First-principles data

GaSb (space group F-43m, #216), primary Ga recoil, 144-atom simulation box at 0 K, individual trajectory at recoil energy 7.57 eV, 4 bonded Sb neighbours, impulse along [-1 1 0.2] at 43° to the direction towards one of them, Ga atom 4.3 Å forward along the recoil axis and 0.6 Å off it by r2SCAN molecular dynamics -> potential energy relative to the perfect crystal at 57.77 fs 3.12 eV, potential energy relative to the perfect crystal at 86.39 fs 4.43 eV, potential energy relative to the perfect crystal at 132.92 fs 5.78 eV, potential energy relative to the perfect crystal at 192.92 fs 6.48 eV, potential energy relative to the perfect crystal at 290.42 fs 6.30 eV, potential energy relative to the perfect crystal at 440.42 fs 5.03 eV
WSe2, recoiling Se atom, 2H polytype, bonded to 3 W, 150-atom cell at 0 K, at r2SCAN+rVV10's lattice, kicked along [0.7 0.3 -1 0.48], 31° from pointing at a bonded neighbour, on a line that passes 0.9 Å from the Se atom 4.6 Å ahead, one trajectory after a recoil of 67.5 eV by r2SCAN molecular dynamics -> potential energy relative to the perfect crystal at 61.02 fs 24.64 eV, potential energy relative to the perfect crystal at 93.95 fs 40.06 eV, potential energy relative to the perfect crystal at 140.2 fs 49.95 eV, potential energy relative to the perfect crystal at 206.88 fs 43.86 eV, potential energy relative to the perfect crystal at 308.22 fs 40.93 eV, potential energy relative to the perfect crystal at 463.01 fs 33.71 eV